Computed values

Formula, Case, Method, Remark, "Number of electrons donated to the metal gate by the defect, Bader partitioning", "q_B(N), the net Bader charge [e]"
substitutional N on the O site in the TiN(111)/m-HfO₂(001)/TiN(111) metal–insulator–metal stack, "interface 1, 1.1 Å from the electrode's outermost plane, site bonded to 2 Hf and 1 Ti, 6.3×10¹³ /cm²", LAK, one site in one model; the defect moves or rebonds away from this site, -1.03, -1.83